[CCSD(T)//PBE0-D3(BJ)] gas-phase reaction RuH2(PF3)4 → RuH2(PF3)3 + PF3 (remark: the same calculation in ωB97M-V missed its lab check): reaction enthalpy at 298 K = 191.1 kJ/mol
[DD-r2SCAN] sinoite (disilicon dinitride oxide), interstitial H (H_i), most stable geometry for each charge state (remark: not checked against measurements): lowest principal value of the elastic dipole (positive if it expands the crystal) (charge +1, Fermi level at the valence band top) = -5.0 eV, middle principal value of the elastic dipole (positive if it expands the crystal) (charge +1, Fermi level at the valence band top) = -3.2 eV, highest principal value of the elastic dipole (positive if it expands the crystal) (charge +1, Fermi level at the valence band top) = -2.1 eV
[rev-vdW-DF2] reaction MoO(PhMe)* → MoO* + PhMe* on Mo(110) (remark: the saddle has no imaginary mode on a rigid slab): Mo-C distance in the transition state (breaking bond) = 2.71 Å, net Bader charge on the adsorbate in the transition state = -1.73 e, zero-point correction to the forward barrier = 0.00 eV
[ωB97M-V//r2SCAN+rVV10] C2H4/H/Si0.5Ge0.5(100)-(2×1) with 1 ML H, i.e. one H per surface dimer atom, 0.82 intact molecules per nm² (remark: not checked against measurements; one random arrangement of the alloy; at best metastable, as a reacted form is lower in r2SCAN+rVV10): adsorption energy (negative if bound) = -0.20 eV
[rev-vdW-DF2] Br_Ru in the outermost atomic layer of Ru(10-11), bromine relaxes away from the ideal site: height of Br above the clean surface's top atoms = 1.58 Å, displacement of Br from the lattice site = 1.97 Å, distance from Br to the nearest Ru = 2.54 Å, Bader charge of Br = -0.34 e, largest displacement of a host atom = 0.06 Å
[r2SCAN-D4//ωB97X-D3(BJ)] the gas-phase dissociation ZrCl3(StBu) → ZrCl3 + StBu (remark: not checked against measurements): bond dissociation energy at 0 K = 3.61 eV
[r2SCAN] amorphous SiO2 between Mo(110) electrodes with 1.8 more O per nm², Si atom (bonded to 4 O at 1.61 to 1.68 Å; 4.5 Å into the amorphous SiO2 from the electrode's outer plane) in a stack (remark: one small model of the interface; the stack has a lower, rebuilt form): Bader charge of Si (ground state) = 3.33 e, gain of electrons on the atom with a core hole (in the bands within about 1 eV of the Fermi level) = 0.03
[ωB97X-D3(BJ)] gaseous GeClBr2⁺, singlet, cation of: dibromochlorogermyl radical: Ge-Cl distance = 2.047 Å, Ge-Br distance (center to ligand) = 2.184 Å, Br-Ge-Br angle = 122 degrees, Br-Ge-Cl angle = 119 degrees
[r2SCAN+rVV10//rev-vdW-DF2] the reaction TaNI3* + H* → TaNI2* + HI* on N-terminated ε-TaN(10-11) (remark: the same calculation in rev-vdW-DF2 missed its lab check; the barrier may be too low, as DFT didn't follow the whole path; the saddle is mainly another motion than the bond's breaking): activation barrier from the separately adsorbed reactants = 2.75 eV
[rev-vdW-DF2//r2SCAN+rVV10] otherwise H-passivated Ge(001)-2×1 surface, reaction C2H4(g) → C2H4* (addition to dangling bonds; one C atom bonds to each site) at the two atoms of one dimer (bare Ge and bare Ge), cell cross-section 2.56 nm² parallel to the surface (remark: r2SCAN+rVV10 missed its lab check on barriers): activation barrier (from the adsorbed state) = 0.29 eV, transition-state energy (relative to the separated reactants) = -0.28 eV, reverse barrier = 0.87 eV
[HISS] Si dangling bond with two C back-bonds and one N back-bond near the nitridated SiO2/4H-SiC(11-20) interface, 0.6 Å into the 4H-SiC from interface 2, total charge -1, reaction: Si-H → H in one of that atom's back bonds (remark: one path at one site in one model; the bonds that change differ from those named; the same calculation in HSE06 missed its lab check): energy of the transition state relative to the neutral passivated site alone and an electron at the conduction edge of 4H-SiC = 3.11 eV, energy of the final state relative to the neutral passivated site alone and an electron at the conduction edge of 4H-SiC = 2.74 eV
[PBEsol] ruthenium monosilicide (Pm-3m), anti-site disordering, degree of long-range order η = 0.91, 1 for perfect order, 0 for a random alloy: shortest distance from Ru to the nearest Ru = 2.44 Å, shortest distance from Ru to the nearest Si = 2.25 Å, shortest distance from Si to the nearest Si = 2.21 Å